Compound; Space group; Theory; Result
VSn2S3Se3; R3, No. 146; MS-PBEl; density of states within about 0.2 eV of the Fermi level 0.277 states/eV per atom
CrGeF6; R-3; r2SCAN-L; net magnetic moment 0.50 μB/atom